Computed values

[r²SCAN+rVV10] Fr2P2S6 in Immm: distance between the nearest phosphorus and sulfur atoms = 1.97 Å, distance between the nearest francium and sulfur atoms = 3.67 Å
[r²SCAN+rVV10] C13H17Cl2NO in P21: distance between the nearest hydrogen and chlorine atoms = 2.09 Å
[r²SCAN+rVV10] Ba2InUS6 in P21/c: distance between the nearest indium and sulfur atoms = 2.59 Å, distance between the nearest uranium and sulfur atoms = 2.59 Å, distance between the nearest barium and sulfur atoms = 3.16 Å
[r²SCAN+U] MgMnTaO6 in P42nm: distance between the nearest manganese and oxygen atoms = 1.87 Å, distance between the nearest tantalum and oxygen atoms = 1.95 Å, distance between the nearest magnesium and oxygen atoms = 2.02 Å
[r²SCAN] Sr3PdGa3Ge2 in P-62m: distance between the nearest palladium and gallium atoms = 2.81 Å, distance between the nearest gallium and germanium atoms = 2.88 Å, distance between the nearest strontium and palladium atoms = 3.03 Å
[r²SCAN+rVV10] KAuPaTe3 in Cmcm: distance between the nearest gold and tellurium atoms = 2.75 Å, distance between the nearest protactinium and tellurium atoms = 3.10 Å, distance between the nearest potassium and tellurium atoms = 3.54 Å
[r²SCAN+U] K2Cr(CO3)(PO4) in P21/m: distance between the nearest carbon and oxygen atoms = 1.23 Å, distance between the nearest phosphorus and oxygen atoms = 1.54 Å, distance between the nearest chromium and oxygen atoms = 1.98 Å, distance between the nearest potassium and oxygen atoms = 2.50 Å
[r²SCAN] Sr2YAgS4 in P2/m: distance between the nearest yttrium and sulfur atoms = 2.76 Å, distance between the nearest silver and sulfur atoms = 2.86 Å, distance between the nearest strontium and sulfur atoms = 2.91 Å
[r²SCAN+rVV10] Li2YScTe4 in P2/m: distance between the nearest scandium and tellurium atoms = 2.95 Å, distance between the nearest lithium and tellurium atoms = 2.96 Å, distance between the nearest yttrium and tellurium atoms = 3.05 Å
[r²SCAN+U] Cs2MnP4O12 in P21/c: distance between the nearest phosphorus and oxygen atoms = 1.48 Å, distance between the nearest manganese and oxygen atoms = 2.18 Å, distance between the nearest cesium and oxygen atoms = 2.95 Å
[r²SCAN] SrAg3O4 in Pm-3n: distance between the nearest silver and oxygen atoms = 2.14 Å, distance between the nearest strontium and oxygen atoms = 2.62 Å
[r²SCAN] KAlSi3O8 in P-1: distance between the nearest silicon and oxygen atoms = 1.59 Å, distance between the nearest aluminum and oxygen atoms = 1.74 Å, distance between the nearest potassium and oxygen atoms = 2.76 Å